Task: estimate the transition-state theory on optB88-vdW//r2SCAN+rVV10 result for the reaction Mo(NtBu)2(NMe2)2 → Mo(NtBu)2(NMe2)* + NMe2* (Mo(NtBu)2(NMe2)2 = bis(tert-butylimido)bis(dimethylamido)molybdenum) at a full inhibitor layer of butanethiol (bound by BuSH → C4H9S* + ½ H2; 6.1 per nm²) on bare tungsten(110) (1.48 nm² cell, gas at 10 Pa) (remark: not checked against measurements; a surface atom is drawn up, over an unknown barrier; from a constrained structure, not a true saddle; with estimated vibrations).
Answer: log10 of the rate constant of the reaction from the adsorbed state in s⁻¹ (250 °C) -78.4